Calculated properties

Q: What does r2SCAN give for F at the Ta Σ3 (112) symmetric tilt GB with [1-10] tilt axis (bcc) (area per solute atom of 0.80 nm²) (remark: this method missed its lab check)?
A: The min E_seg vs. interstitial solute in bulk Ta (E_seg < 0: segregation favored) is -0.27 eV.

Task: estimate the ωB97M-V//ωB97X-D3(BJ) result for the gas-phase formation of W(NH2)4Br and HBr from W(NH2)3Br2 and NH3 by protonolysis.
Answer: Eckart tunnelling correction κ for the highest-energy TS at 100 °C 1, Eckart tunnelling correction κ for the highest-energy TS at 200 °C 1, Eckart tunnelling correction κ for the highest-energy TS at 300 °C 1 and Eckart tunnelling correction κ for the highest-energy TS at 400 °C 1

Task: estimate the r²SCAN+rVV10//rev-vdW-DF2 result for PF* dissociation to F* and P* on the Rh(100) surface (remark: the same calculation in rev-vdW-DF2 missed its lab check).
Answer: energy barrier for the surface reaction from the adsorbed initial state 1.52 eV

Q: What does DD-r²SCAN give for a defect pair of a Zn atom occupying a Sn lattice site and an interstitial H atom in rutile SnO2 (lowest-energy configuration for each charge state) (remark: not checked against measurements)?
A: The (0/−1) level relative to the valence band maximum is 1.65 eV, the ∂(ε(0/-1) − E_VBM)/∂P is -4 meV/GPa and the pressure coefficient of EC − ε(0/-1) is 58 meV/GPa.

Task: estimate the r²SCAN on r²SCAN+rVV10 geometries result for an N atom (in C5H15N2Sn; bonded to 2 C and Sn) of the adsorbed product of the step O-H* + SnMe(NMe2)3 → O-SnMe(NMe2)2* + HNMe2 on hydroxylated (0001) surface of wurtzite ZnO with 5.6 bridging OH groups per nm² (adsorbed at a surface density of 0.92 × 10¹⁴ per cm²) (remark: the slab has an unscreened polarization field; the product may have lower forms).
Answer: Q_Bader of N (ground state) -1.24 e, q_Bader(N) with the core hole (hole charge included) -1.18 e and core-hole-induced increase in the adsorbate's Bader electron count (overestimates CT) 0.19

Q: What does ωB97M-V/SMD//B3LYP-D4 give for the aqueous-phase Si-O bond breaking of the silylated oxide or low-k film cluster model Si(CH3)3-OSi(OH)3 by H3PO4 and H3O⁺ together (extra explicit H2O: 3, etchant: 1 mol/L, preassociated, pathway: direct, no adduct) (remark: this method missed its lab check; the change with temperature is unreliable)?
A: The log10 k (Eyring, per bond, k in s⁻¹, 80 °C, 1 M preassociated etchant) is -3.7 and the log10 k (Eyring, per bond, k in s⁻¹, 160 °C, 1 M preassociated etchant) is -2.6.

Task: estimate the r2SCAN result for a Ga atom (neighbours O at 1.85 and 1.88 Å; H at 1.71 Å; nearest metal Ga at 3.01 Å; 1.71 Å from the defect) with the most spin in its sphere at an O vacancy holding one H (charge 0; as H on metal; the missing O was bonded to 3 Ga; nearest metals Ga at 1.9 Å, Ga at 2.2 Å, Ga at 2.3 Å, Ga at 3.0 Å and Ga at 3.5 Å) in amorphous Ga2O3 (remark: a learned potential made the glass; this form is never the stable one in HSE06).
Answer: integrated s spin density within the atom's PAW sphere 0.213 electrons, p-orbital spin population in the atom's PAW sphere 0.128 electrons and d-projected spin population within the atomic PAW sphere 0.001 electrons

Task: estimate the LC-ωPBE-D3(BJ)/SMD//B3LYP-D4 with no outer waters result for the formation of [Ta(C6H10NO4)(OH)2(H2O)] from [TaO(OH)3(H2O)2] and C6H13NO4 in aqueous solution with release of 3 H2O (ligand, in any protonation state: bicinate) (remark: not checked against measurements, and ωB97M-V/SMD's mean absolute error on binding constants is 9.3 log units).
Answer: logarithm of the equilibrium constant (log_10 K) at 25 °C 12.5

Task: estimate the ωB97M-V/SMD//B3LYP-D4 result for the attack of OH⁻ on SiF3-OAl(OH)2(H2O) (a cluster representing aluminum silicate) that breaks the Si–O bond in water (associative attack at 1 molar etchant, with 3 more water molecules included explicitly) (remark: this method missed its lab check; rough, as its top isn't a saddle; the metal has fewer neighbors than in many solids, so may react far more easily than its film; the metal may hold too few waters; forms with a further bridge, which can be much lower, were left out).
Answer: largest free energy barrier at 25 °C measured from the reactants or any preceding minimum 35.1 kJ mol⁻¹ and log10(k_Eyring/s⁻¹) per bond at 25 °C with 1 mol/L etchant 6.6

Q: What does HSE06 give for a defect pair of a S atom occupying a N lattice site and a Zr atom occupying an Al lattice site in wurtzite AlN (charge 0, spin 1, about C3v symmetry, nucleus: Al with 3 N at 1.85 to 1.87 Å and 1 S at 2.19 Å, 3.77 Å from the atom with the most spin, mean of 3 alike) (remark: the isotropic part lacks core polarization)?
A: The smallest-magnitude principal value of the ²⁷Al hyperfine tensor is 16.0 MHz, the ²⁷Al principal hyperfine constant Aii (middle in magnitude) is 16.1 MHz and the largest-magnitude principal value of the ²⁷Al hyperfine tensor is 20.4 MHz.

Task: estimate the r2SCAN result for interstitial He in Mo3Si in Pm-3n (under 1 bar of He, if no compound forms) (remark: not checked against measurements).
Answer: log₁₀ ceq (dissolved He atoms per host atom, T = 100 °C) -82.7, log₁₀ ceq (dissolved He atoms per host atom, T = 400 °C) -48.6 and log₁₀ ceq (dissolved He atoms per host atom, T = 800 °C) -32.7

Q: What does r²SCAN + Landauer transport give for F at the Σ17 (530)[001] symmetric tilt grain boundary in bcc W (substituting for W, 3.42 solute atoms per nm²) (remark: this method missed its lab check on pure metals' clean boundaries; the solute changed the boundary's structure; may not be converged)?
A: The increase in resistance-area product over the clean boundary is -0.11 fΩ m², the area-normalized resistance is 1.44 fΩ m², the average probability of electron reflection is 54.7 % and the area-normalised Landauer conductance, G/A is 0.3809 ×10¹⁵ S/m².